clean Rh(111), Al atom (in CH3Al; bonded to C, and to 3 Rh of the surface) of the adsorbed product of the step AlMe2* → AlMe* + Me* (earlier: AlMe3 monomer dissociates at its bond to Me), coverage 1.01 per nm² by r²SCAN+rVV10 (remark: the product may have lower forms) -> d(Al–C) 1.95 Å, shortest Al–Rh bond length to the surface 2.44 Å, d_max(Al–Rh) to the surface 2.46 Å, vertical distance above the highest heavy atom of the adsorbate-free surface 1.9 Å